[r²SCAN] orthorhombic ScNiSi3 (scandium nickel silicide) (Cmmm) (remark: metallic, and in good metals electrons carry most of the heat): electronic thermal conductivity from the Wiedemann–Franz law at 300 K = 31 W m⁻¹ K⁻¹, B/G = 1.54, longitudinal elastic wave velocity (v_l) = 7.81 km/s, shear-wave speed c_s = 4.60 km/s, mean acoustic wave velocity = 5.10 km/s, Debye temperature (Θ_D) = 615 K, minimum lattice contribution to the thermal conductivity = 1.6 W m⁻¹ K⁻¹
[r²SCAN] tetragonal Y-Mo-Fe compound YMo2Fe2 (I4/mmm): heat of formation = 0.27 eV/atom